DFT results

trigonal ZrPCl (P3m1), (0001) biaxial strain, ε = +1.2%; GW (G0W0@PBE); calculated smallest direct gap: 2.623 eV